{"compound": "CNH adsorbed on Si/Ti-terminated Ti5Si3(0001)", "method": "rev-vdW-DF2", "remark": "the program warned about an electronic state; an adsorbed atom has sunk below the surface", "shortest C–Ti bond length between adsorbate and surface [Å]": 2.14, "shortest N–Ti bond length between adsorbate and surface [Å]": 1.96, "shortest H–Ti bond length between adsorbate and surface [Å]": 2.02, "r(C–N) within the adsorbate [Å]": 1.53}
{"compound": "MgCp2 adsorbed on chlorinated rutile TiO2(110), with 2.6 terminal Cl and 2.6 bridging Cl per nm²", "system": "coverage 0.87 per nm², intact", "method": "r2SCAN+rVV10", "shortest bond from adsorbate C to surface Ti [Å]": 2.60, "maximum adsorption-induced Mg–C bond length change [Å]": 0.055, "maximum adsorption-induced C–C bond length change [Å]": 0.019}